Computed values

[HSE06] La5Nb2O12 (C2/m): average volume per atom = 15 Å3/atom
[r2SCAN] Cu2HgSnTe2Se2 (Fmm2): average volume per atom = 27 Å3/atom
[r2SCAN] Al4P3As (I-42m), under uniaxial strain of +1.2% in the [001] direction: average volume per atom = 21 Å3/atom
[PBEsol] Zn2Mg2SeTe3 (R3m), under uniaxial strain of -1% in the [11-20] direction: average volume per atom = 29 Å3/atom